DFT results

tetragonal GeO<sub>2</sub>, Ga<sub>Ge</sub>-V<sub>O</sub> pair / DFT (r2SCAN) / transition level above valence band (+1/-1) 2.00 eV
CaB<sub>4</sub>S<sub>7</sub> (Pmn2<sub>1</sub>), point defect Li<sub>Ca</sub> / r2SCAN with HSE06 band edges (remark: further charges may be stable) / transition level above valence band (0/-1) 0.59 eV / transition level below conduction band (0/-1) 3.19 eV
CuZn<sub>2</sub>AlTe<sub>4</sub> (I-42m), point defect Li<sub>Zn</sub> / hybrid DFT (HSE06) / transition level above valence band (0/-1) 0.05 eV / transition level below conduction band (0/-1) 2.20 eV
La<sub>3</sub>GaO<sub>6</sub> (Cmc2<sub>1</sub>), point defect H<sub>i</sub> / r2SCAN with HSE06 band edges / transition level above valence band (+1/-1) 3.53 eV / transition level below conduction band (+1/-1) 1.95 eV